rev-vdW-DF2 predicts that rhombohedral GeSnBr₂I₂ (space group R3m) (uniaxial strain ∥ [11̄00]: -1.2%) (remark: doubtful) has a hole eff. mass (directional harmonic avg.) of 1.902 m_0.
GGA-PBEsol gives HfSn3Se8 (space group I-42m) (+1.5% biaxial strain in the (001) plane) an out-of-plane strain normal to (001) of -1.442 %.
DFT-LDA predicts that cubic Sn₃N₄ (space group I4̄3d) has an average volume per atom of 14.3 A^3/atom.
r2SCAN+D3(BJ) predicts that orthorhombic Ta₃SbO₁₀ (space group Pmm2) has an electron band mass of 0.58 m_0.
GGA-PBE gives monoclinic W₃GeSi₅ (space group Cm) (shear strain of +4.5% between the [001] and [010] directions) a nearest-neighbor distance averaged over all atoms of 2.587 Å, a shortest Si–neighbor distance in the first coordination shell of 2.574 Å and a longest Si bond length in the first coordination shell of 2.742 Å.
HSE06@PBE gives GeSnBr4 (space group P4/nmm) a calculated VBM–CBM gap of 1.96 eV.
rev-vdW-DF2 gives SrPbAsI (space group R3m) a hole eff. mass (directional harmonic avg.) of 0.642 m_0.
PBE+D3(BJ) predicts that trigonal TaWS₄ (space group P3̄m1) (-1.2% (0001) biaxial strain) has a lattice constant a of 3.189 Å, a c of 24.16 Å, a volumetric mass density of 7.695 g/cc, a nearest-neighbor distance averaged over all atoms of 2.428 Å, a shortest S–neighbor distance in the first coordination shell of 2.413 Å and a longest S bond length in the first coordination shell of 2.443 Å.
PET-OMAD-S (machine-learned potential) gives orthorhombic SnSi₄C₅ (space group Imm2) (-4.5% (001) biaxial strain) an average volume per atom of 10.7 A^3/atom.
GLLB-SC predicts that rhombohedral TiSiC₂ (space group R3m) (+1.6% [112̄0] uniaxial strain, lateral dimensions fixed) (remark: doubtful: the k-points may have missed a band edge, or a crossing of bands) has an electron band mass of 1.11 m_0.
GGA-PBE gives RuNiSi4 (space group R-3m) an average volume per atom of 14.3 A^3/atom.
r²SCAN predicts that rhombohedral CdSiN₂ (space group R3m) (-1% (0001) biaxial strain) has a calculated VBM–CBM gap of 0.00 eV.
GFN1-xTB (tight binding) predicts that a freestanding sheet of Mo₂SSe₃ (+1% in-plane uniaxial strain perpendicular to the shortest lattice vector) has a calculated VBM–CBM gap of 1.22 eV.
DFT-LDA gives tetragonal LiFeP (space group P4/nmm) (uniaxial strain ∥ [001]: +1.5%) an average DOS within approximately ±0.2 eV of the Fermi level of 0.513 states/eV per atom, a strain energy of 0.869 meV/atom and a uniaxial stress (+ tensile, − compressive) of 1.651 GPa.
PET-OMat-S (machine-learned potential) gives Sn2GeSi (space group P-4m2) a ΔHf of 0.09 eV atom⁻¹.
MACE-MPA-0 (machine-learned potential) predicts that rhombohedral In₄AlAs₅ (space group R3m) (remark: without LO-TO splitting) has a maximum zone-center phonon frequency (no LO-TO splitting) of 328 cm-1.